Simulation summary

## amorphous SiO2 with 4.1 OH per nm², octylphosphonic acid adsorbed, 2.90 nm² cell, gas at 10 Pa
transition-state theory on r2SCAN+rVV10 results
remark: not checked against measurements; one patch of a glass that a learned potential made; the slab has a lower form
log10 of the equilibrium fractional coverage by the intact molecule at 250 °C, ignoring reactions: -0.7

## hydroxylated m-ZrO2(-111) surface (4.5 bridging OH/nm²), butanethiol adsorbed, 1.33 nm² cell, gas at 10 Pa
transition-state theory on r2SCAN+rVV10 results
remark: not checked against measurements; includes a rearrangement of the surface
log10 of the equilibrium fractional coverage by the intact molecule at 250 °C, ignoring reactions: -3.2

## a-Al2O3 with an OH site density of 7.2 sites/nm², SiH3Cl adsorbed, 1.11 nm² cell, gas at 10 Pa
transition-state theory on optB88-vdW//r2SCAN+rVV10 results
remark: not checked against measurements; includes a surface proton's move; one patch of a glass that a learned potential made; the slab has a lower form
log10 of the equilibrium fractional coverage by the intact molecule at 250 °C, ignoring reactions: -4.1

## bare Cu(111), pentanenitrile adsorbed, 0.88 nm² cell, gas at 10 Pa
transition-state theory on rev-vdW-DF2//r2SCAN+rVV10 results
remark: this method missed its lab check on desorption
log10 of the equilibrium fractional coverage by the intact molecule at 250 °C, ignoring reactions: -6.7

## silicon (100) surface, 2×1 dimer reconstruction, with one hydrogen atom on each dimer atom, tricarbonyl(trimethylenemethane)ruthenium adsorbed, 1.18 nm² cell, gas at 10 Pa
transition-state theory on r2SCAN+rVV10 results
remark: not checked against measurements
log10 of the equilibrium fractional coverage by the intact molecule at 250 °C, ignoring reactions: -10.0

## bare Ru(0001) slab, tetrakis(dimethylamido)titanium adsorbed on a full inhibitor layer of acetic acid (bound by AcOH → C2H3O2* + ½ H2; 7.6 per nm²), less one molecule per cell,, 1.57 nm² cell, gas at 10 Pa
transition-state theory on rev-vdW-DF2//r2SCAN+rVV10 results
remark: not checked against measurements; with estimated vibrations
log10 of the equilibrium fractional coverage by the intact molecule at 250 °C, ignoring reactions: -11.0

## bare W(110) slab, butylamine adsorbed, 1.13 nm² cell, gas at 10 Pa
transition-state theory on rev-vdW-DF2//r2SCAN+rVV10 results
remark: this method missed its lab check on desorption
log10 of the equilibrium fractional coverage by the intact molecule at 250 °C, ignoring reactions: 0.0

## amorphous HfO2 with 6.7 OH per nm², tetrakis(dimethylamido)hafnium adsorbed on a full inhibitor layer of 1,3-dimethylimidazol-2-ylidene (bound by IMe + H* → C5H9N2*; 0.8 per nm²), 1.19 nm² cell, gas at 10 Pa
transition-state theory on r2SCAN+rVV10 results
remark: not checked against measurements; crowded by its periodic images; one patch of a glass that a learned potential made; with estimated vibrations
log10 of the equilibrium fractional coverage by the intact molecule at 250 °C, ignoring reactions: -1.7